Computed values

r2SCAN ΔSCF on r2SCAN+rVV10 geometries predicts that a Cl atom (in Cl4Ta; bonded to Ta) of reacted TaCl5 (split into Cl4Ta (on W) and Cl (on W)) on clean (110) surface of tungsten (surface concentration Γ = 0.88 nm⁻²) (remark: not checked against measurements; other products may be lower) has a ΔE_B(Cl 2p3/2) + Φ(adsorbate-free surface), relative to the average over 5 Cl bonded to Ta in gaseous TaCl₅ of -2.61 eV, an initial-state part of the Cl 2p3/2 shift (relative to Cl bonded to Ta in gaseous TaCl5, a mean over 5 such atoms, after adding the adsorbate-free surface's work function) of -0.59 eV and a final-state (screening) part of the Cl 2p3/2 shift (relative to Cl bonded to Ta in gaseous TaCl5, a mean over 5 such atoms, after adding the adsorbate-free surface's work function) of -2.02 eV.
r2SCAN ΔSCF on r2SCAN+rVV10 geometries predicts that a Cl atom (bonded to Zr) of intact adsorbed ZrCl4 on amorphous HfO2 with 6.7 F per nm² (coverage 0.84 per nm²) (remark: not checked against measurements; one small patch, and a learned potential made the glass; the surface is metastable, as it has a lower form; a bond of the surface opens) has a ΔBE(Cl 2p3/2) vs. Cl bonded to Zr in ZrCl₄(g) of -1.26 eV, a Cl 2p3/2 binding-energy shift excluding final-state relaxation, relative to Cl bound to Zr in gaseous ZrCl₄ of -0.28 eV and a Cl 2p3/2 BE shift due to final-state effects, referenced to Cl bound to Zr in ZrCl₄ vapor of -0.98 eV.